Calculated properties

HfZr4C4 (I4/m), (101) surface, 11.8 Å film; HSE06 (remark: doubtful: it includes the strain energy of another functional's geometry); surface energy σ: 2.51 J m-2
K2AuAgO4 (Amm2), (010)-oriented surface, 6.4 Å thin film; r2SCAN+D3(BJ)-ATM (remark: doubtful: it includes the strain energy of another functional's geometry); surface energy σ: 0.33 J m-2
CoRhAs2 (P21/m), (010)-oriented surface, 3.5 Å thin film; r2SCAN+rVV10 (remark: doubtful: it includes the strain energy of another functional's geometry); surface energy σ: 0.79 J m-2
ScZrTiAl (P4/nmm), (100) surface, 10.4 Å film; PBEsol; surface energy σ: 1.69 J m-2
MnFe2Co3 (Cmmm), (010)-oriented surface, 8.0 Å thin film; MEAM (force field); surface energy σ: 2.10 J m-2
Y2Pt2Sn (P4/mbm), (100)-oriented surface, 7.6 Å thin film; N12 (remark: doubtful: it includes the strain energy of another functional's geometry); surface energy σ: 1.48 J m-2
Ga2BN3 (Imm2), (100)-oriented surface, 7.4 Å thin film; r2SCAN; surface energy σ: 1.58 J m-2
Sc3O (R-3c), (10-10)-oriented surface, 6.4 Å thin film; LDA (remark: doubtful: it includes the strain energy of another functional's geometry); surface energy σ: 1.46 J m-2
VMo (Fd-3m), (110)-oriented surface, 17.2 Å thin film; LDA (remark: doubtful: it includes the strain energy of another functional's geometry); surface energy σ: 3.11 J m-2
Fe2PtNi (I-4m2), (100)-oriented surface, 5.5 Å thin film; r2SCAN (remark: doubtful: it includes the strain energy of another functional's geometry); surface energy σ: 2.32 J m-2
Ti2Cu3Al (Cmmm), (010) surface, 12.7 Å film; r2SCAN; surface energy σ: 2.01 J m-2
NiCuIn4 (P4/mmm), (101)-oriented surface, 3.6 Å thin film; PET-OMat-S (machine-learned potential); surface energy σ: 0.63 J m-2
Ag2HgSiS3Te (Cm), (010)-oriented surface, 7.9 Å thin film; PBEsol; surface energy σ: 0.26 J m-2
ScMnRuSi2 (I-4m2), (100) surface, 7.7 Å film; PET-OMat-S (machine-learned potential); surface energy σ: 2.05 J m-2
Fe2CoNi4 (I4/mmm), (110)-oriented surface, 8.7 Å thin film; MACE-MPA-0 (machine-learned potential); surface energy σ: 2.74 J m-2
PdPtSb2 (P-3m1), (10-10) surface, 3.6 Å film; r2SCAN+SOC (remark: doubtful: it includes the strain energy of another functional's geometry); surface energy σ: 0.68 J m-2